Crystal	System	Method	Remark	Result
SiH4* → SiH3* + H* on acac-precovered Ru(0001) (2.5 acac/nm²)	1.59 nm² cell, acac: acetylacetonate	RPBE//rev-vdW-DF2	-	E_a of the reverse step, with the products adsorbed apart as the reference 0.35 eV; E_TS relative to the gas-phase reactant -1.54 eV
reaction CuI* → Cu* + I* on Al-terminated θ-CuAl2(001) precovered with 10.9 Al per nm²	1.46 nm² surface supercell	RPBE//rev-vdW-DF2	the saddle has no imaginary mode on a rigid slab	E_a of the reverse step, with the products adsorbed apart as the reference 0.49 eV; E_TS relative to the gas-phase reactant -2.69 eV; ΔΔE_TS (covered − clean, each vs. gas phase) -0.56 eV
MoOF3* → MoOF2* + F* on Mo(110) already carrying 10.7 × 10¹⁴ O adatoms/cm²	1.12 nm² surface supercell	r2SCAN+rVV10//rev-vdW-DF2	the same calculation in rev-vdW-DF2 missed its lab check on clean surfaces' barriers; the layer rearranges into a higher form than its reference, and a lower one may exist; an adsorbed state may be short-lived; the layer has a lower arrangement that the search missed	E_a of the reverse step, with the products adsorbed apart as the reference 1.03 eV
the reaction O2* → 2 O* on Ir(111) precovered with 1.9 acac per nm²	1.61 nm² cell, acac: acetylacetonate	optB88-vdW//rev-vdW-DF2	the same calculation in rev-vdW-DF2 missed its lab check on clean surfaces' barriers; the barrier may be too high, as the path starts above the reactants' lowest state	E_a of the reverse step, with the products adsorbed apart as the reference 2.40 eV
reaction Al(CH3)* → Al* + CH3* on Al/Ni-terminated NiAl(110) precovered with 12.8 Al per nm²	0.94 nm² surface supercell	optB88-vdW//rev-vdW-DF2	the same calculation in rev-vdW-DF2 missed its lab check on clean surfaces' barriers; the surface itself rearranges	E_a of the reverse step, with the products adsorbed apart as the reference 0.34 eV
SiH4* + Cl* → SiH3* + HCl* on Rh(111) predosed to 4.0 Cl per nm²	1.01 nm² surface supercell	rev-vdW-DF2	this method missed its lab check on clean surfaces' barriers; an adsorbed state may be short-lived; the saddle has no imaginary mode on a rigid slab; a lower path, on which other bonds change too, may exist; DFT didn't follow the whole path	E_a of the reverse step, with the products adsorbed apart as the reference 1.00 eV
reaction HF* → F* + H* on Si-terminated tetragonal MoSi2(112) precovered with 14.5 F per nm²	1.24 nm² surface supercell	r2SCAN+rVV10//rev-vdW-DF2	the same calculation in rev-vdW-DF2 missed its lab check on clean surfaces' barriers; the surface itself rearranges; the layer has a lower arrangement that the search missed; the layer rearranges into a higher form than its reference, and a lower one may exist; may include a further rebuilding of the surface	E_a of the reverse step, with the products adsorbed apart as the reference 2.27 eV
elementary step Co(CH2CHCH2)(CO)3* → Co(CH2CHCH)(CO)3* + H* on CoSi(100) (Co/Si termination, Si precoverage 14.1 nm⁻²)	1.56 nm² surface supercell	optB88-vdW//rev-vdW-DF2	the same calculation in rev-vdW-DF2 missed its lab check on clean surfaces' barriers; the surface itself rearranges; an adsorbed state may be short-lived	E_a of the reverse step, with the products adsorbed apart as the reference 1.78 eV